Computed values

## a Si dangling bond (backed by three Si) near the interface of HfO2 on Si(001), 0.7 Å into the Si from interface 2, the lower (001) face of Si against HfO2, total charge 0, reaction: Si-H + HF → Si-F + H2
HSE06 + transition-state theory with a kT/h prefactor results
remark: one path at one site in one model; not checked against measurements
log10(k_f/s⁻¹) with zero-point energy correction at 125 °C: -5.8
log10(k_f/s⁻¹) with zero-point energy correction at 400 °C: 2.1
log10 k_−1 (k_−1 in s⁻¹, reverse step, ZPE-corrected) at 125 °C: -16.0
log10 k_−1 (k_−1 in s⁻¹, reverse step, ZPE-corrected) at 400 °C: -4.0

## near-interface O vacancy in HfO2/SiO2/strained Si0.75Ge0.25(001) (in-plane lattice constant of Si), 0.7 Å into the amorphous SiO2 from interface 1, the upper (001) face of Si0.75Ge0.25 against SiO2, total charge 0, reaction: Si-Si + HF → Si-F + H-Si
HISS + transition-state theory with a kT/h prefactor results
remark: one path at one site in one model; not checked against measurements
log10(k_f/s⁻¹) with zero-point energy correction at 125 °C: -2.0
log10(k_f/s⁻¹) with zero-point energy correction at 400 °C: 4.3

## Ge dangling bond backed by two O and one Ge near the GeO2/Ge(001) interface (model 2), 1.1 Å into the amorphous GeO2 from interface 1, total charge 0, reaction: Ge-H → bare Ge + H on a nearby anion
r²SCAN + transition-state theory with a kT/h prefactor results
remark: one path at one site in one model; not checked against measurements
log10(k_f/s⁻¹) with zero-point energy correction at 125 °C: 0.6
log10(k_f/s⁻¹) with zero-point energy correction at 400 °C: 5.9

## SiO2 on Si0.75Ge0.25(110) with the in-plane lattice parameter of the Si0.75Ge0.25 fixed to that of Si, Si dangling bond (backed by three Si, a centre of the Pb family) near the interface, 0.9 Å into the Si0.75Ge0.25 from interface 1, total charge -1, reaction: Si-H + H in a bond of the channel → bare Si + H2
HSE06 + transition-state theory with a kT/h prefactor results
remark: one path at one site in one model; the bonds that change differ from those named; this method missed its lab check
log10(k_f/s⁻¹) with zero-point energy correction at 125 °C: 4.8
log10(k_f/s⁻¹) with zero-point energy correction at 400 °C: 8.4
log10 k_−1 (k_−1 in s⁻¹, reverse step, ZPE-corrected) at 125 °C: 2.1
log10 k_−1 (k_−1 in s⁻¹, reverse step, ZPE-corrected) at 400 °C: 6.8

## near-interface regular La–O bond, a-La2O3 on a-SiO2, 0.1 Å into the amorphous SiO2 from interface 1, total charge 0, reaction: La-O + H2O → La-OH + H-O
HSE06 + transition-state theory with a kT/h prefactor results
remark: one path at one site in one model; the bonds that change differ from those named; not checked against measurements
log10(k_f/s⁻¹) with zero-point energy correction at 125 °C: -22.1
log10(k_f/s⁻¹) with zero-point energy correction at 400 °C: -7.6
log10 k_−1 (k_−1 in s⁻¹, reverse step, ZPE-corrected) at 125 °C: 10.4
log10 k_−1 (k_−1 in s⁻¹, reverse step, ZPE-corrected) at 400 °C: 11.6

## O vacancy near the interface of amorphous SiO2 on monolayer MoS2, 4.5 Å into the amorphous SiO2 from interface 1, total charge 0, reaction: Si-Si + H2O → Si-OH + H-Si
HISS + transition-state theory with a kT/h prefactor results
remark: one path at one site in one model; may include a change elsewhere in the stack; the reactants have a lower arrangement; not checked against measurements
log10(k_f/s⁻¹) with zero-point energy correction at 125 °C: -15.4
log10(k_f/s⁻¹) with zero-point energy correction at 400 °C: -3.6

## DB_As (back bonds to two Ga and one In) near the interface of Al2O3 with (110)-oriented In0.5Ga0.5As, 1.0 Å into the In0.5Ga0.5As from interface 1, the upper (110) face of In0.5Ga0.5As against Al2O3, total charge 0, reaction: among the atoms of As• + HCl, a step that breaks As-Ga, Al-O, Al-O, Al-O, Al-Cl and O-H and forms As-Cl, Ga-O, Al-O, Al-H, O-Al, Al-O and Al-H
HSE06 + transition-state theory with a kT/h prefactor results
remark: one path at one site in one model; a more direct path may be much lower; may include a change elsewhere in the stack; the reactants have a lower arrangement; not checked against measurements
log10(k_f/s⁻¹) with zero-point energy correction at 125 °C: -15.6
log10(k_f/s⁻¹) with zero-point energy correction at 400 °C: -3.7

## an O vacancy near the interface of HfO2/SiO2 on Si0.5Ge0.5(001) strained to Si, 0.3 Å into the Si0.5Ge0.5 from interface 1, the upper (001) face of Si0.5Ge0.5 against SiO2, total charge 0, reaction: Si-Si + H2O → Si-OH + H-Si
HSE06 + transition-state theory with a kT/h prefactor results
remark: one path at one site in one model; the molecule starts bonded to another atom; not checked against measurements
log10(k_f/s⁻¹) with zero-point energy correction at 125 °C: -26.7
log10(k_f/s⁻¹) with zero-point energy correction at 400 °C: -10.3